LAK gives Ba₂CrNbS₅O (space group I4mm) (remark: not the ground state; doubtful: it includes the strain energy of another functional's geometry) an energy relative to the composition-weighted average of Ba₂CrNbO₆ and Ba₂CrNbS₆ in their Fm3̄m forms of 31.25 meV/atom.